| formula | case | theory | remark | initial-state Ga 1s binding energy relative to the average for gallium in the defect-free film [eV] | Ga 1s binding energy shift in the initial-state approximation, relative to the same atom without the defect [eV] |
|---|---|---|---|---|---|
| amorphous gallium zinc oxide with an atomic Ga:Zn ratio of 2:1 | Ga atom (bonded to 4 O; 2.43 Å from the defect) at interstitial H (charge -1; as a hydroxyl; nearest metals Zn at 2.4 Å, Ga at 2.4 Å, Ga at 2.4 Å, Zn at 2.5 Å and Ga at 2.6 Å) | r2SCAN | not checked against measurements; a learned potential made the glass; metals trap two of the electrons; includes a lasting rearrangement of the glass; without the cell's charged background, about 0.2 eV higher per unit of positive charge; with the core hole its sign may differ | 0.01 | 0.12 |
| amorphous In-Ga oxide (In:Ga = 1:5) | Ga atom (bonded to 4 O; 2.88 Å from the defect) at interstitial H (charge +1; as a hydroxyl; nearest metals Ga at 2.4 Å, Ga at 2.6 Å, Ga at 2.9 Å, Ga at 2.9 Å and In at 3.1 Å) | r2SCAN | not checked against measurements; a learned potential made the glass; includes a lasting rearrangement of the glass; without the cell's charged background, about 0.2 eV higher per unit of positive charge; with the core hole its sign may differ | -0.16 | 0.07 |
| amorphous gallium zinc oxide with an atomic Ga:Zn ratio of 5:1 | Ga atom (bonded to 5 O; to 6 O without the defect; 3.48 Å from the defect) at an O vacancy (charge +2; the missing O was bonded to 3 Ga; nearest metals Ga at 2.0 Å, Ga at 2.1 Å, Ga at 2.7 Å, Ga at 2.7 Å and Zn at 3.2 Å) | r2SCAN | not checked against measurements; a learned potential made the glass; without the cell's charged background, about 0.2 eV higher per unit of positive charge; with the core hole its sign may differ | 0.32 | 0.09 |
| amorphous Ga2O3 | Ga atom (neighbours O at 1.91, 1.91, 1.92 and 1.99 Å; H at 1.64 Å; nearest metal Ga at 2.75 Å; 1.64 Å from the defect) at an O vacancy with one H 2.6 Å away (charge -1; as H on metal; the missing O was bonded to 4 Ga; the metals nearest to the vacant site are Ga at 1.5 Å, Ga at 1.8 Å, Ga at 2.3 Å, Ga at 2.3 Å and Ga at 3.3 Å) | r2SCAN | not checked against measurements; a learned potential made the glass; metals trap two of the electrons; without the cell's charged background, about 0.2 eV higher per unit of positive charge; with the core hole its sign may differ | -0.09 | -0.55 |
| amorphous gallium zinc oxide with an atomic Ga:Zn ratio of 1:1 | Ga atom (bonded to 4 O; to 5 O without the defect; 2.12 Å from the defect) at an O vacancy (charge +2; the missing O was bonded to 1 Ga and 3 Zn; nearest metals Ga at 2.1 Å, Zn at 2.2 Å, Zn at 2.3 Å, Zn at 2.4 Å and Zn at 3.7 Å) | r2SCAN | not checked against measurements; a learned potential made the glass; without the cell's charged background, about 0.2 eV higher per unit of positive charge; with the core hole its sign may differ | 0.49 | 0.78 |
| amorphous multicomponent oxide with In, Ga and Zn cations in a mole ratio of 3:1:1 | Ga atom (bonded to 5 O; 3.82 Å from the defect) at an O vacancy holding two H (charge 0; as two H on metals; the missing O was bonded to 1 In and 2 Ga; nearest metals Ga at 2.0 Å, Ga at 2.2 Å, In at 2.7 Å, In at 3.4 Å and In at 3.6 Å) | r2SCAN | not checked against measurements; a learned potential made the glass; with the core hole its sign may differ | 0.04 | 0.04 |
| amorphous indium gallium oxide with an atomic In:Ga ratio of 1:2 | Ga atom (bonded to 4 O; 3.67 Å from the defect) at interstitial H (charge -1; as a hydroxyl; nearest metals Ga at 2.5 Å, Ga at 2.5 Å, Ga at 2.5 Å, Ga at 2.6 Å and In at 2.8 Å) | r2SCAN | not checked against measurements; a learned potential made the glass; metals trap two of the electrons, and in HSE06 such forms are almost never as stable as charge +1; includes a lasting rearrangement of the glass; without the cell's charged background, about 0.2 eV higher per unit of positive charge; with the core hole its sign may differ | 0.23 | 0.06 |
| amorphous multicomponent oxide with In, Ga and Zn cations in a mole ratio of 1:4:1 | Ga atom (bonded to 5 O; 3.58 Å from the defect) at an O vacancy (charge +2; the missing O was bonded to 2 In and 1 Ga; nearest metals In at 2.3 Å, Ga at 2.7 Å, In at 2.8 Å, Ga at 3.1 Å and Ga at 3.3 Å) | r2SCAN | not checked against measurements; a learned potential made the glass; without the cell's charged background, about 0.2 eV higher per unit of positive charge; with the core hole its sign may differ | -0.41 | 0.05 |
| amorphous multicomponent oxide with In, Ga and Zn cations in a mole ratio of 2:1:3 | Ga atom (bonded to 4 O; to 5 O without the defect; 2.15 Å from the defect) at an O vacancy (charge 0; the missing O was bonded to 2 In, 1 Ga and 1 Zn; nearest metals In at 1.7 Å, Zn at 1.9 Å, Ga at 2.1 Å, In at 2.7 Å and Zn at 3.7 Å) | r2SCAN | not checked against measurements; a learned potential made the glass; with the core hole its sign may differ | 0.50 | 0.39 |
| amorphous indium gallium oxide with an atomic In:Ga ratio of 1:1 | Ga atom (bonded to 4 O; 3.75 Å from the defect) at an O vacancy holding one H (charge +1; as H on metal; the missing O was bonded to 1 In and 2 Ga; nearest metals Ga at 1.6 Å, In at 2.1 Å, Ga at 2.1 Å, In at 3.5 Å and Ga at 3.7 Å) | r2SCAN | not checked against measurements; a learned potential made the glass; without the cell's charged background, about 0.2 eV higher per unit of positive charge; with the core hole its sign may differ | -0.11 | -0.04 |
| reduced-density amorphous InGaZnO4 (ρ = 5.24 g cm⁻³) | Ga atom (bonded to 4 O; 3.46 Å from the defect) at an O vacancy with one H 3.9 Å away (charge -1; as H on metal; the missing O was bonded to 2 In and 1 Ga; the metals nearest to the vacant site are In at 1.6 Å, In at 2.0 Å, In at 2.9 Å, In at 3.5 Å and Ga at 3.5 Å) | r2SCAN | not checked against measurements; a learned potential made the glass; metals trap two of the electrons, and in HSE06 such forms are almost never as stable as charge +1; without the cell's charged background, about 0.2 eV higher per unit of positive charge; with the core hole its sign may differ | -0.08 | -0.24 |
| amorphous gallium zinc oxide with an atomic Ga:Zn ratio of 1:2 | Ga atom (bonded to 4 O; 3.38 Å from the defect) at an O vacancy holding two H (charge +2; as one H on metal and a hydroxyl; the missing O was bonded to 1 Ga and 3 Zn; nearest metals Zn at 1.7 Å, Zn at 2.0 Å, Zn at 2.9 Å, Ga at 3.0 Å and Zn at 3.1 Å) | r2SCAN | not checked against measurements; a learned potential made the glass; includes a lasting rearrangement of the glass; without the cell's charged background, about 0.2 eV higher per unit of positive charge; with the core hole its sign may differ | 0.01 | -0.02 |